Calculated properties

Task: estimate the SOGGA11 result for ordered Zn₀.₂₅Cd₀.₇₅Te (space group Amm2).
Answer: atomic volume 38.3 Å³ per atom